First-principles data

compound; space group; system; theory; formation energy [eV]
A15 Mo3Ga; -; neutral Ga vacancy defect (Vac_Ga), Ga-rich limit; r2SCAN; 3.6
BaSrTa2O7; Immm, #71; neutral Sr vacancy defect (Vac_Sr), Wyckoff position 2d at (0.5, 0, 0.5), in the Sr-rich limit; r2SCAN; 9.7